Relaxed structures from a DFT study of Hg on Ga's site in GaP (F-43m)

They can include metastable forms, forms that only their symmetry keeps from distorting, and reference structures, such as a clean host or a free molecule. Many lattices were held, and may come from another functional. Learned potentials proposed many of the starting structures, and made any amorphous part.

A supercell with the defect (107 Ga, 1 Hg and 108 P atoms, charge -1), relaxed in r2SCAN:
216
Lattice="0 0 16.3558 0 16.3559 0 -16.3559 0 0" pbc="T T T"
Ga -5.446 0.006 0.006
Ga -8.178 2.726 0.001
Ga -10.91 5.446 0.006
Ga -13.636 8.172 0.006
Ga -8.179 8.177 -0.001
Ga -10.905 10.902 -0.001
Ga -5.451 10.905 -0.001
Ga 0 10.904 0.001
Ga -8.176 13.63 -0.001
Ga -2.72 13.636 0.006
P -14.919 1.289 1.29
P -1.439 4.165 1.287
P -9.542 1.363 1.363
P -4.081 1.364 1.365
P -12.275 4.088 1.364
P -6.813 4.089 1.363
P -14.994 6.807 1.365
P -9.541 6.815 1.362
P -4.112 6.838 1.362
P -12.266 9.541 1.362
P -6.822 9.548 1.36
P -1.363 9.54 1.363
P -14.993 12.268 1.363
P -9.534 12.26 1.36
P -4.09 12.267 1.362
P -12.244 14.97 1.361
P -6.815 14.992 1.362
P -1.362 15.001 1.364
Ga -8.178 0.001 2.726
Ga -10.912 2.726 2.726
Ga -5.444 2.726 2.726
Hg -0.005 2.728 2.723
Ga -8.178 5.451 2.726
Ga -2.74 5.466 2.703
Ga -10.892 8.19 2.728
Ga -5.464 8.19 2.724
Ga 0 8.17 2.726
Ga -13.631 10.904 2.726
Ga -8.178 10.904 2.725
Ga -2.725 10.904 2.726
Ga -10.892 13.618 2.724
Ga -5.464 13.618 2.728
Ga 0 13.638 2.726
Ga -13.617 16.343 2.703
Ga -13.616 5.465 2.75
Ga -2.739 16.342 2.75
P -12.275 1.364 4.088
P -6.814 1.363 4.089
P -9.542 4.089 4.089
P -4.081 4.087 4.088
P -12.244 6.839 4.091
P -6.815 6.816 4.09
P -1.361 6.807 4.088
P -14.993 9.54 4.089
P -9.534 9.548 4.092
P -4.09 9.541 4.09
P -12.266 12.267 4.09
P -6.822 12.259 4.092
P -1.363 12.268 4.089
P -14.994 15.001 4.088
P -9.541 14.992 4.09
P -4.113 14.969 4.091
P -1.437 1.288 4.163
P -14.92 4.162 4.162
Ga -10.91 0.006 5.446
Ga -5.446 5.446 5.446
Ga -2.72 8.172 5.446
Ga -13.636 13.636 5.446
Ga -13.617 2.749 5.464
Ga -8.178 2.726 5.451
Ga -2.739 2.702 5.466
Ga -16.331 5.465 5.465
Ga -10.903 5.455 5.455
Ga -13.627 8.179 5.455
Ga -8.176 8.177 5.453
Ga -10.905 10.906 5.453
Ga -5.451 10.902 5.453
Ga 0 10.904 5.451
Ga -8.18 13.631 5.453
Ga -2.729 13.629 5.455
Ga -0.023 16.343 5.465
Ga -5.453 16.353 5.455
P -14.994 1.364 6.807
P -9.541 1.362 6.816
P -4.113 1.361 6.839
P -12.244 4.091 6.838
P -6.815 4.09 6.816
P -1.362 4.088 6.807
P -14.991 6.839 6.838
P -9.538 6.818 6.818
P -4.087 6.813 6.813
P -12.264 9.544 6.818
P -6.814 9.54 6.816
P -1.364 9.541 6.816
P -14.992 12.267 6.816
P -9.542 12.268 6.816
P -4.092 12.264 6.818
P -12.269 14.995 6.813
P -6.818 14.99 6.818
P -1.365 14.969 6.838
Ga -13.636 0.006 8.172
Ga -8.18 -0.001 8.177
Ga -10.892 2.728 8.189
Ga -5.464 2.724 8.19
Ga 0 2.726 8.17
Ga -2.72 5.446 8.172
Ga -13.627 5.455 8.178
Ga -8.176 5.453 8.177
Ga -16.354 8.19 8.19
Ga -10.903 8.178 8.178
Ga -5.45 8.176 8.176
Ga -13.629 10.906 8.177
Ga -8.178 10.904 8.178
Ga -2.727 10.902 8.177
Ga -10.906 13.632 8.176
Ga -5.452 13.629 8.178
Ga -0.003 13.618 8.19
Ga -2.729 16.353 8.179
P -12.266 1.362 9.541
P -6.822 1.36 9.548
P -1.363 1.363 9.54
P -14.993 4.089 9.539
P -9.534 4.092 9.548
P -4.09 4.09 9.541
P -12.264 6.818 9.544
P -6.814 6.816 9.54
P -1.364 6.816 9.541
P -14.99 9.548 9.548
P -9.54 9.542 9.542
P -4.09 9.54 9.54
P -12.266 12.268 9.54
P -6.815 12.266 9.542
P -1.366 12.26 9.548
P -14.992 14.992 9.541
P -9.542 14.992 9.54
P -4.092 14.99 9.544
Ga -10.905 -0.001 10.902
Ga -5.451 -0.001 10.905
Ga 0 0.001 10.904
Ga -13.631 2.726 10.904
Ga -8.178 2.726 10.904
Ga -2.725 2.726 10.904
Ga -10.905 5.453 10.905
Ga -5.451 5.453 10.903
Ga 0 5.451 10.904
Ga -13.629 8.177 10.905
Ga -8.178 8.178 10.904
Ga -2.727 8.177 10.902
Ga -10.904 10.904 10.904
Ga -5.452 10.904 10.904
Ga 0 10.904 10.904
Ga -13.629 13.631 10.902
Ga -8.178 13.63 10.904
Ga -2.727 13.63 10.905
P -14.993 1.363 12.268
P -9.534 1.36 12.26
P -4.09 1.362 12.267
P -12.266 4.09 12.267
P -6.822 4.092 12.26
P -1.363 4.089 12.268
P -14.992 6.816 12.267
P -9.541 6.816 12.268
P -4.091 6.817 12.264
P -12.265 9.54 12.268
P -6.815 9.541 12.267
P -1.366 9.548 12.26
P -14.99 12.26 12.26
P -9.54 12.266 12.266
P -4.09 12.267 12.268
P -12.264 14.99 12.264
P -6.814 14.991 12.268
P -1.364 14.992 12.267
Ga -8.176 -0.001 13.631
Ga -2.72 0.006 13.636
Ga -10.892 2.724 13.618
Ga -5.464 2.728 13.618
Ga 0 2.726 13.638
Ga -13.636 5.446 13.636
Ga -8.179 5.453 13.631
Ga -2.728 5.454 13.629
Ga -10.906 8.176 13.632
Ga -5.452 8.178 13.63
Ga -0.002 8.19 13.618
Ga -13.629 10.902 13.631
Ga -8.178 10.904 13.63
Ga -2.727 10.905 13.631
Ga -16.354 13.618 13.618
Ga -10.903 13.629 13.629
Ga -5.45 13.632 13.632
Ga -13.627 16.353 13.629
P -12.243 1.361 14.969
P -6.815 1.362 14.992
P -1.361 1.364 15.001
P -14.994 4.088 15.001
P -9.541 4.09 14.992
P -4.112 4.09 14.969
P -12.268 6.813 14.994
P -6.818 6.817 14.991
P -1.364 6.838 14.969
P -14.992 9.541 14.992
P -9.541 9.54 14.992
P -4.091 9.544 14.991
P -12.264 12.264 14.99
P -6.814 12.267 14.992
P -1.364 12.267 14.992
P -14.991 14.969 14.969
P -9.538 14.99 14.99
P -4.087 14.994 14.995
Ga -13.616 2.702 16.343
Ga -2.739 2.749 16.342
Ga -0.023 5.466 16.342
Ga -16.331 16.342 16.342
Ga -5.452 5.454 16.354
Ga -2.728 8.178 16.354
Ga -13.627 13.629 16.353
Ga -10.903 16.353 16.353
